DFT results

| Formula | Symmetry | Case | Method | Remark | Result |
|---|---|---|---|---|---|
| Ge dangling bond back-bonded to three O atoms near the GeO2/Ge(110) interface | - | 2.0 Å into the amorphous GeO2 from interface 2, total charge 0, reaction: Ge• + H2 → Ge-H + H | LC-ωPBE | one path at one site in one model; not checked against measurements | energy of the initial state relative to the neutral dangling bond alone and H2 in the gas 0.02 eV; energy of the transition state relative to the neutral dangling bond alone and H2 in the gas 1.07 eV; energy of the final state relative to the neutral dangling bond alone and H2 in the gas 0.94 eV; reaction energy from separated reactants to separated products 0.92 eV |
| aqueous-phase reaction [Sn(C2H9N2)(OH)(H2O)2]²⁺ + C2H8N2 → [Sn(C2H8N2)(C2H9N2)(OH)]²⁺ + 2 H2O | - | ligand, in any protonation state: ethylenediamine | r²SCAN-D4/SMD//B3LYP-D4 with 12 explicit outer waters | the same calculation in ωB97M-V/SMD missed its lab check; the method's mean absolute error on like measurements is 2.9 log units; a structure keeps a stray imaginary mode | log10 of the binding constant at 25 °C 5.7 |
| Mo(CH2CHCHCH2)3* → Mo(CH2CHCHCH2)2* + CH2CHCHCH2* on Mo(110) precovered with 11.4 H atoms/nm² | - | 1.75 nm² cell | rev-vdW-DF2 | this method missed its lab check on clean surfaces' barriers; the barrier may be far too high, as the path may not begin at the reactant's lowest pose | activation barrier from the adsorbed reactant 1.51 eV; energy of the transition state relative to the gas-phase reactant -1.67 eV |
| hafnon (hafnium silicate) | - | silicon on the hafnium site complexed with a nitrogen-for-oxygen substitution, charge -2, spin 1/2, about C1 symmetry, nucleus: O with 1 Si at 1.60 Å and 1 Hf at 2.01 Å, 2.55 Å from the atom with the most spin | r²SCAN on HSE06 geometries | - | quadrupole coupling eQVzz/h of ¹⁷O -3.31 MHz; net spin on the atom (in its Voronoi cell) 0.026 electrons |
| hexagonal gallium nitride | - | beryllium-for-gallium substitution complexed with a boron-for-gallium substitution, charge 0, Cs symmetry, local vibrational mode: the 3rd highest of 11 | r2SCAN | may lie within the host's longitudinal optical band | share of the mode's kinetic energy (on the defect's Be) 0.46; share of the mode's kinetic energy (on an N 1.71 Å from the defect's Be) 0.12; share of the mode's kinetic energy (on an N 1.70 Å from the defect's Be) 0.10; share of the mode's kinetic energy (on an N 1.69 Å from the defect's Be) 0.06; share of the mode's kinetic energy (on the defect's B) 0.05; angle of the motion from the c axis (for the defect's Be) 90 degrees |
| gas-phase ligand exchange via proton transfer RhCl(PF3)2 + (CH3)2NNH2 → Rh(CH3N(CH3)NH)(PF3)2 + HCl | - | - | ωB97M-V//ωB97X-D3(BJ) | this method missed its lab check on activation energies; the saddle lies below the separated products | activation enthalpy at 298 K (from separated reactants, singlet path) -49.5 kJ/mol |
| amorphous Al2O3 with 7.2 OH per nm² | - | surface O atom (bonded to H and 2 Al, and to Hf of the adsorbate; donating an H bond to O; 1.4 Å below the adsorbate-free surface's top heavy atom) beside intact adsorbed Hf(OEt)4, coverage 0.45 per nm² | r²SCAN+rVV10 | one small patch, and a learned potential made the glass; the surface is metastable, as it has a lower form; a bond of the surface opens | bond length O-H 0.99 Å; shortest bond length O-Al 1.84 Å; longest bond length O-Al 1.95 Å; bond length O-Hf (to the adsorbate) 2.42 Å; hydrogen-bond length from H to its acceptor (donated to O) 1.83 Å |
| glassy phosphosilicate network of composition Si32P4O74 with 0.125 P atoms per Si | - | reaction Si-O + H2S → Si-SH + H-O of one molecule with one Si-O bond, at one 1.62 Å bond picked for a low transition state, with the attacked Si bonded to 4 O, and the leaving O to 2 Si at an angle of 132° to the bond | rev-vdW-DF2 on r²SCAN+rVV10 geometries | barely checked against measurements; the glass is a bond-switching model; probably about 0.2 eV too low, to judge by coupled cluster on molecules | transition-state energy (relative to the free gas and the empty glass) 1.07 eV; activation barrier (from the molecule's lowest state beside the bond) 1.20 eV |
| cobalt disilicide | Fm-3m | fluorite-type structure, in shear on (111) along [11-2], other stresses relaxed | r2SCAN | this method missed its lab check; in r2SCAN an instability sets in before the peak | ideal shear strength (first peak of the true stress) 20.5 GPa; ratio of the ideal strength to the shear modulus 0.329 |
| amorphous 1:1:4 indium-gallium-zinc oxide | - | O atom (of a hydroxyl; neighbours Zn at 2.07 Å (which has 5 O), In at 2.25 Å (4 O), In at 2.27 Å (6 O); H at 0.984 Å; 0.98 Å from the defect) at an O vacancy holding two H (charge +2; as one H on metal and a hydroxyl; the missing O was bonded to 2 In and 2 Zn; nearest metals In at 1.9 Å, Zn at 2.1 Å, Zn at 2.2 Å, Ga at 3.1 Å and In at 3.2 Å) | r2SCAN | not checked against measurements; a learned potential made the glass; without the cell's charged background, about 0.2 eV higher per unit of positive charge; with the core hole its sign may differ | initial-state O 1s binding-energy shift (relative to its element's mean in the defect-free film) 0.38 eV; initial-state O 1s binding-energy shift (relative to the same atom without the defect) 1.03 eV |
| Si2H6 adsorbed on Ru(0001) precovered with 3.1 Me-amd per nm² | - | 1.59 nm² cell, Me-amd: N,N'-dimethylacetamidinate | RPBE//rev-vdW-DF2 | a rough estimate, and no saddle | energy to press the molecule through the layer, relative to the gas 2.00 eV |
| InGaZnO4 | P2/m | N on O's site next to a vacancy of In, Ga and Zn ordered in rows, charge -1, spin 1/2, on the In site with 6 O at a mean 2.19 Å and the O site with 1 Ga and 3 In at a mean 2.15 Å, about C1 symmetry, nucleus: In with 6 O at 2.08 to 2.31 Å, 3.11 Å from the atom with the most spin | HSE06 | this charge is never the stable one; the isotropic part lacks core polarization | principal ¹¹⁵In hyperfine value (smallest in size) 9.17 MHz; principal ¹¹⁵In hyperfine value (middle in size) 9.56 MHz; principal ¹¹⁵In hyperfine value (largest in size) 14.8 MHz |